We ran one-shot HSE06 on r2SCAN+rVV10 orbitals and geometries on a freestanding Hf0.5Zr0.5O2 membrane with (111) faces and 6 cation layers, derived from the polar oIII polymorph (Pca2_1) (polar axis c, Hf and Zr in alternating planes, 1×2 cell, with 2 OH⁻ on the positive face and 2 H⁺ on the negative face, doped with 2 Y for Hf and 1 O vacancy per 91 Å² cell, dopants in the outermost cation layer at the positive face) (remark: not checked against measurements; includes a lasting rearrangement of the host) and found that its solution energy relative to bixbyite Y2O3 and monoclinic HfO2 is -1.134 eV per Y. We ran PBEsol on r2SCAN+rVV10 geometries on a free-standing (10-10) film of 6 cation layers cut from wurtzite (P63mc) AlN (3×2 cell, bare, doped with 1 Y for Al per 92 Å² cell, dopants in the second cation layer) (remark: not checked against measurements) and found that its solution energy (taking up rock-salt YN and giving off wurtzite AlN) is 1.653 eV per Y and its change in E_vac(dopant side) − E_vac(far side) due to doping is -0.23 eV. We ran r2SCAN on r2SCAN+rVV10 geometries on an M-phase (P21/c) ZrO2 (111) film with 6 layers of metal ions and vacuum on both sides (2 Zr of the second cation layer replaced by Y, with 1 O vacancy, per 49 Å² cell, no adsorbates) (remark: not checked against measurements) and found that its solution energy relative to bixbyite Y2O3 and monoclinic ZrO2 is 0.102 eV per Y and its change in E_vac(dopant side) − E_vac(far side) due to doping is -0.74 eV. We ran LDA on r2SCAN+rVV10 geometries on a freestanding HfO2 membrane with (100) faces and 6 cation layers, derived from the polar oIII polymorph (Pca2_1) (polar axis c, 1×2 cell, bare, doped with 1 Y for Hf and 1 interstitial H per 51 Å² cell, dopants in the middle layers) (remark: not checked against measurements; the doped film is only metastable) and found that its ΔE_sol for host + bixbyite Y2O3 + H2O → doped host + monoclinic HfO2 is -0.042 eV per Y and its absolute change on doping in the vacuum-level difference between the two faces is 0.23 eV.